Simulation summary

## the reaction O2* → 2 O* on Ru(10-15)
rev-vdW-DF2 results
remark: it probably has a faster way to split
O–O distance at the transition state (breaking bond): 1.51 angstrom
magnitude of the imaginary vibrational wavenumber at the saddle point, slab kept rigid: 331 cm-1
net atomic Bader charges summed over the adsorbate in the transition state: -0.84 e
ZPE correction to the forward barrier: -0.02 eV

## reaction O2* → 2 O* on Ni-terminated δ-Ni2Si(100) (axes b < a < c)
rev-vdW-DF2 results
remark: it probably has a faster way to split
O–O distance at the transition state (breaking bond): 1.75 angstrom
magnitude of the imaginary vibrational wavenumber at the saddle point, slab kept rigid: 392 cm-1
net atomic Bader charges summed over the adsorbate in the transition state: -1.46 e
ZPE correction to the forward barrier: -0.03 eV

## dissociation step O2* → 2O* on the silicon-terminated (011) surface of IrSi (indexed with b < a < c)
rev-vdW-DF2 results
remark: it probably has a faster way to split
O–O distance at the transition state (breaking bond): 1.65 angstrom
magnitude of the imaginary vibrational wavenumber at the saddle point, slab kept rigid: 387 cm-1
net atomic Bader charges summed over the adsorbate in the transition state: -1.70 e
ZPE correction to the forward barrier: -0.03 eV

## splitting of an adsorbed O2 molecule into 2 O adatoms on O-precovered Rh(211), initial O coverage 16.9 nm⁻², 1.07 nm² of surface per periodic cell
rev-vdW-DF2 results
remark: the layer has a lower arrangement that the search missed; the surface itself rearranges; may include a further rebuilding of the surface; the layer is metastable
O–O distance at the transition state (breaking bond): 1.75 angstrom
magnitude of the imaginary vibrational wavenumber at the saddle point, slab kept rigid: 475 cm-1
net atomic Bader charges summed over the adsorbate in the transition state: -0.96 e
ZPE correction to the forward barrier: -0.06 eV